DFT results

PBEsol on HSE06 geometries run on C (space group Fd-3m), Mo on C's site, charge +1, spin 1/2, about C2v symmetry, nucleus: Mo with 12 C at 1.85 to 2.57 Å, part of the defect and with the most spin (remark: not checked against measurements) finished: ⁹⁵Mo quadrupolar coupling constant CQ = -4.88 MHz